PET-OMat-S (machine-learned potential) run on Ge2ScSbTe5 (space group Cm) finished: minimum optical phonon frequency ω_min at the Γ point (imaginary modes negative) = -58.55 cm⁻¹
PBE+D3(BJ) run on AlBNP (space group P-6m2), (0001) plane strained biaxially by -2.4% finished: minimum optical phonon frequency ω_min at the Γ point (imaginary modes negative) = 51.12 cm⁻¹
r2SCAN+D3(BJ) run on GaSe (space group C2/m) finished: minimum optical phonon frequency ω_min at the Γ point (imaginary modes negative) = 97.53 cm⁻¹
SevenNet-l3i5 (machine-learned potential) run on SnSi5 (space group Cmc21) finished: minimum optical phonon frequency ω_min at the Γ point (imaginary modes negative) = 41.46 cm⁻¹
LDA run on Sn2TeS (space group P4/mmm) finished: minimum optical phonon frequency ω_min at the Γ point (imaginary modes negative) = -103.9 cm⁻¹
LDA run on cubic GaSb, +3% [111] uniaxial strain finished: minimum optical phonon frequency ω_min at the Γ point (imaginary modes negative) = 216.1 cm⁻¹
PBEsol run on Mg2SiO4 (space group Fd-3m), -2.4% uniaxial strain along [110] finished: minimum optical phonon frequency ω_min at the Γ point (imaginary modes negative) = 197.8 cm⁻¹, one-third of the trace of the high-frequency dielectric tensor = 3.052, n_avg (long-wavelength limit, mean over directions) = 1.747; vs experimental value: unstrained Mg2SiO4 (forsterite): refractive index = 1.67 (at 589 nm, single value for birefringent crystal)
PBEsol+U run on Ba2TiPbO6 (space group Fm-3m) finished: minimum optical phonon frequency ω_min at the Γ point (imaginary modes negative) = -44.01 cm⁻¹
PBE+D3(BJ) run on VS2 (space group P-3m1) finished: minimum optical phonon frequency ω_min at the Γ point (imaginary modes negative) = 257.5 cm⁻¹
SevenNet-l3i5+D3(BJ) (machine-learned potential) run on ordered InP0.5As0.5 (space group P-4m2), +6.75% [001]/[100] shear strain finished: minimum optical phonon frequency ω_min at the Γ point (imaginary modes negative) = 60.18 cm⁻¹
PET-OMat-S (machine-learned potential) run on wurtzite AlN (space group P63mc), -2% uniaxial strain along [0001] finished: minimum optical phonon frequency ω_min at the Γ point (imaginary modes negative) = 239.1 cm⁻¹
PBE run on Sc2GeSiO7 (space group Cm), at 12 GPa finished: minimum optical phonon frequency ω_min at the Γ point (imaginary modes negative) = 114.9 cm⁻¹, one-third of the trace of the high-frequency dielectric tensor = 3.726, n_avg (long-wavelength limit, mean over directions) = 1.930
SevenNet-l3i5 (machine-learned potential) run on matlockite (PbFCl) finished: minimum optical phonon frequency ω_min at the Γ point (imaginary modes negative) = 33.11 cm⁻¹
PBE+D3(BJ) run on HfSeS (space group P-3m1), +3% biaxial strain in (0001), no Poisson relaxation finished: minimum optical phonon frequency ω_min at the Γ point (imaginary modes negative) = 14.94 cm⁻¹
LDA run on CdHgSSe (space group R3m) finished: minimum optical phonon frequency ω_min at the Γ point (imaginary modes negative) = 28.48 cm⁻¹
PET-OMAD-S (machine-learned potential) run on Ge3C (space group P3m1) finished: minimum optical phonon frequency ω_min at the Γ point (imaginary modes negative) = 29.31 cm⁻¹